First-principles data

- Y2MgB6 [R-3m]: MS2 (remark: doubtful: it includes the strain energy of another functional's geometry) ΔH_mix relative to YB2 (P6/mmm) and MgB2 (P6/mmm) 31.38 meV/atom